Computed values

* (110) Au4PtSc5 surface (P4/mmm), 9.4 Å thick film: r²SCAN+SOC (remark: doubtful) density of states within about 0.2 eV of the Fermi level 0.718 states/eV per atom
* Ni3CoFe2 (Cmmm): r²SCAN formation energy -0.11 eV per atom
* Al2Ga5Sb7 (I-4m2), Sn at the Sb position (Sn_Sb) (site 4 of 4), 14.3% Sn-doped: HSE06 (remark: doubtful) computed widest gap near the Fermi level 0.505 eV
* MgRuNiGa (F-43m), (110) surface, 6.3 Å film: HSE06 (remark: doubtful: it includes the strain energy of another functional's geometry) surface energy 1.80 J/m²
* (100) AuCs3Ge4 surface (Pmmn), 17.8 Å thick film: vdW-DF3-opt1 (remark: doubtful: it includes the strain energy of another functional's geometry) surface energy 0.35 J/m²
* BaTiAs2O8 (P-3), neutral As vacancy, 36-atom cell: GGA-PBEsol net spin moment of the cell 1 μB, largest spin moment on one atom 0.301 μB
* Ir2TaZr (P4/mmm): vdW-DF2 density of states within about 0.4 eV of the Fermi level 0.760 states/eV per atom
* In4Se3S (Pm): HSE12 computed smallest direct gap 1.628 eV
* (010) Ga2SSeTe surface (Cm), 9.7 Å thick film: r²SCAN+D3(BJ)-ATM+SOC (remark: doubtful: it includes the strain energy of another functional's geometry) surface energy 0.40 J/m²
* Ga2In3ScN6 (P3m1): HSE06 computed widest gap near the Fermi level 1.752 eV, computed gap between filled and empty levels 1.752 eV
* (100) NiFe2W surface (I-4m2), 7.2 Å thick film: HSEsol (remark: doubtful: it includes the strain energy of another functional's geometry) surface energy 2.72 J/m²
* 1T-titanium(IV) selenide, vanadium at the Ti position, 1 out of 9: r²SCAN+D3(BJ)-ATM density of states within about 0.4 eV of the Fermi level 0.300 states/eV per atom, spin polarisation near the Fermi level 34.83 %, net spin moment of the cell 1.522 μB, largest spin moment on one atom 1.529 μB